- clean (0001) surface of ruthenium, C atom (in C4H10NSi; bonded to 3 H and C) of reacted SiH3(NEt2) (split into C4H10NSi (on Ru) and 3 × H (on Ru)), θ = 0.99 nm⁻²: r²SCAN ΔSCF on r²SCAN+rVV10 geometries (remark: not checked against measurements; other products may be lower) initial-state part of the C 1s shift (relative to C bonded to 3 H and C in gaseous SiH3(NEt2), after adding the adsorbate-free surface's work function) 1.26 eV
- Si₀.₅Ge₀.₅(100)-p(2×2) (clean, asymmetric-dimer model), C atom (bonded to H and 2 C; one of 3 alike) of intact adsorbed pyridine, θ = 0.82 nm⁻²: r²SCAN ΔSCF on r²SCAN+rVV10 geometries (remark: not checked against measurements; one random arrangement of the alloy) initial-state part of the C 1s shift (relative to C bonded to H and 2 C in gaseous pyridine, 1.39 and 1.39 Å from its heavy neighbours) 1.88 eV
- bare AlN(10-10), C atom (bonded to H and 2 C; C-C 1.39 Å) of intact adsorbed pyridine, coverage 1.08 per nm²: r²SCAN ΔSCF on r²SCAN+rVV10 geometries (remark: not checked against measurements) initial-state part of the C 1s shift (relative to C bonded to H and 2 C in gaseous pyridine, 1.39 and 1.39 Å from its heavy neighbours) 1.64 eV
- clean (110)-oriented RuAl surface, C atom (in C2H5Ga; bonded to 3 H and C) of reacted GaEt3 (split into C2H5Ga (on Al and Ru) and 2 × C2H5 (on Ru)), θ = 1.00 nm⁻²: r²SCAN ΔSCF on r²SCAN+rVV10 geometries (remark: not checked against measurements; other products may be lower) initial-state part of the C 1s shift (relative to C bonded to 3 H and C in gaseous GaEt3, after adding the adsorbate-free surface's work function) 1.11 eV
- OH/H-terminated Si(100)-(2×1) (one of each per dimer, all OH on the same side of the dimer row), C atom (in a molecule with no bond to the surface; bonded to 2 O and C) of intact adsorbed acetic acid, θ = 0.85 nm⁻²: r²SCAN ΔSCF on r²SCAN+rVV10 geometries (remark: not checked against measurements; at best metastable, as a reacted form is lower) ΔBE_initial-state(C 1s) vs. C bonded to 2 O and C in AcOH(g) 0.24 eV
- clean (100)-oriented TiN surface, C atom (bonded to 3 H and C) of intact adsorbed EtCOOH, θ = 0.86 nm⁻²: r²SCAN ΔSCF on r²SCAN+rVV10 geometries (remark: not checked against measurements; at best metastable, as a reacted form is lower) initial-state part of the C 1s shift (relative to C bonded to 3 H and C in gaseous EtCOOH, after adding the adsorbate-free surface's work function) 0.27 eV
- 4H-SiC (P63mc), Mg on Si's site next to interstitial C, 4H polytype, charge 0, on the Si site with 4 C at 1.88 to 1.89 Å and the C site with 4 Si at 1.88 to 1.90 Å, atom: C with 1 C at 1.24 Å, 2 Si at 1.88 to 1.91 Å and 1 Mg at 2.26 Å, part of the defect: r²SCAN ΔSCF (remark: such values missed their lab check) initial-state contribution to the C 1s core-level shift relative to the average over C sites in the perfect crystal 1.25 eV
- dried amorphous SiO2, with strained, exposed Si and 1.4 free OH per nm², C atom (in C2F3O2; bonded to 2 O and C) of reacted CF3COOH (split into C2F3O2 (on Si) and H (on O)), coverage 0.69 per nm²: r²SCAN ΔSCF on r²SCAN+rVV10 geometries (remark: not checked against measurements; one small patch, and a learned potential made the glass; the surface is metastable, as it has a lower form; other products may be lower) ΔBE_initial-state(C 1s) vs. C bonded to 2 O and C in CF₃COOH(g) 0.39 eV